DFT results

Crystal, Space group, System, Method, Remark, Result
IrLa3Pt(110) surface, #12, 8.2 Å film, optB88-vdW, -, DOS near E_F (about ±0.2 eV) 0.908 states/eV per atom
CuZr8(100) surface, #139, 14.2 Å film, HSE06, -, DOS near E_F (about ±0.2 eV) 0.836 states/eV per atom
AgIn5, -, "(110)-cut slab, about 9 Å thick", HSE06, doubtful, DOS near E_F (about ±0.2 eV) 0.376 states/eV per atom
AgNiPt2(11-20) surface, #166, 6.8 Å film, HSE06, -, DOS near E_F (about ±0.2 eV) 0.352 states/eV per atom; degree of spin polarisation around E_F -4.32 %; largest on-site spin moment 1.471 μ_B
IrV8(100) surface, #139, 4.4 Å film, r2SCAN, -, DOS near E_F (about ±0.2 eV) 1.716 states/eV per atom
discandium carbide(10-10) surface, #164, 14.2 Å film, WC, -, DOS near E_F (about ±0.2 eV) 1.003 states/eV per atom
Ca2MnN3(001) surface, #2, 17.3 Å film, BEEF-vdW, -, DOS near E_F (about ±0.2 eV) 0.344 states/eV per atom; degree of spin polarisation around E_F 66.18 %; largest on-site spin moment 0.904 μ_B
CeClTe, -, "(001)-cut slab, about 8 Å thick, with Se for the outermost Te", PBEsol+SOC, -, DOS near E_F (about ±0.2 eV) 2.651 states/eV per atom; largest on-site spin moment 0.939 μ_B; magnitude of the largest atomic orbital magnetic moment 1.021 μ_B
Si2Ta2Zr(100) surface, #127, 10.3 Å film, HSE06, -, DOS near E_F (about ±0.2 eV) 0.506 states/eV per atom
La2Pd2Te(100) surface, #127, 7.8 Å film, mBEEF, -, DOS near E_F (about ±0.2 eV) 0.580 states/eV per atom
Mg3Y3CuSi2, P-62m, -, optB88-vdW, -, DOS near E_F (about ±0.2 eV) 0.303 states/eV per atom
Mg3Pt2Rh(10-10) surface, #164, 7.6 Å film, HSE06, -, DOS near E_F (about ±0.2 eV) 0.286 states/eV per atom